First-principles data

RbScF2Cl2 in P4/mmm, neutral chlorine vacancy, 24-atom cell, μ_i = μ_i(pure element) by DFT (PBEsol) => defect formation energy 4.3 eV
Ta2NbWCo8 in P3m1, neutral cobalt vacancy (site 1 of 4), 36-atom cell, μ_i = μ_i(pure element) by hybrid DFT (HSE06) (remark: doubtful: it includes the strain energy of another functional's geometry) => defect formation energy 1.7 eV
Ni3InSnSe2 in R-3m, neutral antisite tin on the indium sublattice, 28-atom cell, μ_i = μ_i(pure element) by DFT (r2SCAN) => defect formation energy 0.5 eV
K2MgC2O6 in R-3m, neutral O vacancy, 33-atom cell, from the pure elements by DFT (PBEsol) => defect formation energy 5.0 eV
Hf2TiCrN4 in I-4m2, neutral Cr vacancy, 32-atom cell, from the pure elements by DFT (PBEsol) => defect formation energy -0.2 eV
TiSnPt2Se8 in C2/m, neutral Sn interstitial, 24-atom cell, from the pure elements by rVV10 (remark: doubtful: it relaxed to a cell whose proportions differ from the given one's by over 8%) => defect formation energy 0.5 eV
Sr2IrPdO6 in P-1, neutral strontium vacancy, 30-atom cell, μ_i = μ_i(pure element) by hybrid DFT (HSE06) (remark: doubtful: it includes the strain energy of another functional's geometry) => defect formation energy 8.7 eV
W2TiMoS8 in P3m1, neutral H interstitial, 48-atom cell, from the pure elements by DFT-LDA (remark: doubtful: it includes the strain energy of another functional's geometry) => defect formation energy -0.3 eV